Crystal	Symmetry	Method	Remark	Energy of mixing from Ba2Ag2AsSb and Sr2Ag2AsSb in the P-6m2 structure [meV/atom]
BaSrAg2AsSb	Imm2	optB88-vdW	doubtful: it includes the strain energy of another functional's geometry	8.389